Calculated properties

| formula | system | functional | harmonic ZPE(H) − ZPE(D) [meV] |
|---|---|---|---|
| zinc-blende SiGe | pair made of a vacancy on the Si sublattice and a H interstitial, an ordered alloy, charge 0, Cs symmetry, atom: the defect's H, with 1 Ge as neighbours | r2SCAN meta-GGA | 56 |